* monoclinic Li2PbGeTe3Se (space group Cm): MACE-MPA-0 (machine-learned potential) Voigt–Reuss–Hill shear modulus 7.83 GPa, Young's modulus (Voigt–Reuss–Hill average) 20.46 GPa, frequency of the highest optical mode at Γ in the computed cell 293.2 cm-1, Poisson's ratio (Hill) 0.307, longitudinal acoustic velocity (polycrystalline average) 2.326 km/s, speed of sound (shear waves, polycrystal) 1.228 km/s
* orthorhombic barium palladium platinum germanide (Ba2PdPtGe6) (space group Amm2): LDA+SOC DOS within ~0.2 eV of EF 0.335 states/eV per atom
* tetragonal RhAl (rhodium aluminide) (space group P42/mmc): PBEsol+DMFT calculated band gap 0.0 eV
* Ti2Rh (space group I4/mmm): DFT-PBEsol DOS within ~0.2 eV of EF 0.480 states/eV per atom, mean Fermi speed 4.055 10⁵ m/s
* trigonal In5AlAs2Sb4 (space group P3m1), (0001)-plane biaxial strain: +1%: DFT-r2SCAN atomic volume 32 Å³ per atom
* Hg3MgS4 (space group P-43m): PET-OMAD-S (machine-learned potential) Voigt–Reuss–Hill shear modulus 15.63 GPa, Young's modulus (Voigt–Reuss–Hill average) 43.01 GPa, elastic stiffness coefficient c11 68.80 GPa, elastic stiffness coefficient c12 52.29 GPa, elastic stiffness coefficient c44 23.92 GPa, Poisson's ratio (Hill) 0.376
* Ag2HgSnS3Se (space group Cm): DFT-PBEsol formation enthalpy -0.2 eV/atom
* rhombohedral lutetium indium gallium nitride (Lu2In2GaN5) (space group R-3m): r²SCAN+D3(BJ) formation enthalpy -0.9 eV/atom
* orthorhombic cesium rubidium magnesium bromide (CsRb2MgBr5) (space group Immm): PBEsol+D3(BJ) mean electronic dielectric constant ε∞ 2.831, n_avg (long-wavelength limit, mean over directions) 1.683
* trigonal Ga3PSb2 (space group P3m1): PET-OMAD-S (machine-learned potential) formation enthalpy -0.2 eV/atom
* ZnIn2SiO6 (space group R3): DFT-PBEsol low-frequency dielectric constant 16
* monoclinic C4O6 (space group P21/c): r²SCAN+D3(BJ) lowest q = 0 optical phonon frequency ν_opt (minus sign if imaginary) -165.4 cm-1